Calculated properties

* Sn2Pd6Te (P-62m, #189), substitutional Ag impurity at the Pd site (AgPd) (13-fold site), sublattice concentration 1/18: HSE (remark: doubtful: it includes the strain energy of another functional's geometry) substitution energy E_sub 1.1 eV
* Rh2LaB2N (I4/mmm, #139), substitutional S impurity at the N site (SN), sublattice concentration 1/5: r²SCAN density of states within about 0.4 eV of the Fermi energy 0.177 states/eV per atom
* epsilon-TaN (P-62m, #189), substitutional Pd impurity at the Ta site (PdTa) (3-fold site), sublattice concentration 1/18: rVV10 density of states within about 0.4 eV of the Fermi energy 0.216 states/eV per atom
* CoNb8(100) surface (I4/mmm, #139), film 4.8 angstroms in thickness: r²SCAN (remark: doubtful) work function 3.7 eV
* InPd2Sb (P-6m2, #187), substitutional Sn impurity at the In site (SnIn), sublattice concentration 1/8: GGA-PBEsol substitution energy E_sub -0.3 eV
* Nb5Ta2HfN8 (P1, #1): r²SCAN lattice parameter along the a axis 2.982 angstrom, lattice parameter b 5.170 angstrom, unit-cell parameter c 11.55 angstrom
* AlInAsSb(100) surface (Pmn2_1, #31), film 10.8 angstroms in thickness: HSE12 ionization potential 5.5 eV
* U2SiGeO7N (P1, #1), widely separated impurity pair: r²SCAN net spin magnetic moment per cell 6 μ_B, max. atomic spin moment m_s 1.575 μ_B
* Fe2PtAl3 (P4/mmm), (110) surface, 8.2 Å film: GGA-PBEsol average nearest-neighbor distance ⟨d_NN⟩ 2.492 angstrom, distance between the top and bottom atomic planes of the slab 6.529 angstrom, minimum distance between any two atoms 2.449 angstrom
* InTi2S (R-3m, #166): r²SCAN density of states within about 0.4 eV of the Fermi energy 0.801 states/eV per atom
* ScRbTe2 (R-3m, #166), substitutional Bi impurity at the Te site (BiTe), sublattice concentration 1/14: DFT-LDA (remark: doubtful: it includes the strain energy of another functional's geometry) substitution energy E_sub 2.0 eV
* MgYCu4 (F-43m), Ni substituting for Cu, 1 in 16: r²SCAN+rVV10 density of states within about 0.4 eV of the Fermi energy 0.474 states/eV per atom
* CaNiGa4 (Pmma), (001) surface, 6.8 Å film: r²SCAN surface formation energy 0.8 J m⁻²
* Y2Sc2GaN5 (R-3m): DFT-LDA theoretical widest DOS gap near the Fermi level E_F 0.269 eV, theoretical E_LUMO − E_HOMO 0.269 eV
* Ti2VO6 (P42/mnm): GAM theoretical widest DOS gap near the Fermi level E_F 0.980 eV, theoretical E_LUMO − E_HOMO 0.000 eV
* Y8InSn5 (I-4), neutral Y interstitial, 28-atom cell, from the pure elements: optB86b-vdW (remark: doubtful: it includes the strain energy of another functional's geometry) ΔE_f 2.2 eV
* Ni7RhPd2 (C2): r²SCAN cell volume per atom 12 Å^3/atom
* MoAl, (100) film, about 8 Å thick: r²SCAN work function 4.1 eV
* Nb4TaCN4(110) surface (I4mm, #107), film 8.8 angstroms in thickness: HSE density of states within about 0.2 eV of the Fermi energy 0.341 states/eV per atom
* AlAg8(001) surface (I4/mmm, #139), film 8.1 angstroms in thickness: r²SCAN+SOC (remark: doubtful: it includes the strain energy of another functional's geometry) surface formation energy 1.1 J m⁻²
* Ti3SiO8 (Pm), neutral Si interstitial, 24-atom cell, from the pure elements: GGA-PBEsol ΔE_f 2.5 eV
* MgIr8 (I4/mmm), (110) surface, 11.5 Å film: GGA-PBEsol density of states within about 0.2 eV of the Fermi energy 1.114 states/eV per atom
* MoOCl4 (I4, #79), substitutional N impurity at the O site (NO), sublattice concentration 1/4: DFT-LDA theoretical widest DOS gap near the Fermi level E_F 1.092 eV
* InTi2N (R3m, #160): DFT-LDA (remark: doubtful: it includes the strain energy of another functional's geometry) formation energy per atom -1.4 eV/atom
* Cu2AgCo3 (P3m1, #156): GGA-PBEsol density of states within about 0.2 eV of the Fermi energy 0.728 states/eV per atom, spin polarization near the Fermi level -55.89 %, arithmetic mean of the Voigt and Reuss shear moduli 74.74 GPa, Hill-averaged Young's modulus 197.0 GPa, C11 318.9 GPa, C12 137.9 GPa
* GaPd2LaGe(100) surface (P4/nmm, #129), film 4.3 angstroms in thickness: r²SCAN+rVV10 surface formation energy 1.4 J m⁻²
* Ru5Sc6Ge(001) surface (Immm, #71), film 6.7 angstroms in thickness: HSE theoretical band-gap energy 0.0 eV
* AlZn4Pt2Si, film, in (11-20) orientation,, thickness ≈ 10 Å, indices referred to the ordered cell, Rh substituted for the outermost Pt: HSE density of states within about 0.2 eV of the Fermi energy 0.277 states/eV per atom
* ZnPt3V2(110) surface (P4/mmm, #123), film 3.8 angstroms in thickness: BEEF-vdW (remark: doubtful: it includes the strain energy of another functional's geometry) surface formation energy 2.1 J m⁻²
* La6As2P3S (C2/m, #12), neutral As vacancy (VAs), 36-site supercell, all Δμ = 0 relative to the elemental phases: r²SCAN ΔE_f 4.0 eV
* Ti2TaSn (P42/mmc), neutral Ti vacancy, 32-atom cell, from the pure elements: HSE (remark: doubtful: it includes the strain energy of another functional's geometry) ΔE_f 1.6 eV
* IrRu2Si3(101) surface (P4/mmm, #123), film 11.2 angstroms in thickness: optB86b-vdW (remark: doubtful: it includes the strain energy of another functional's geometry) surface formation energy 1.9 J m⁻²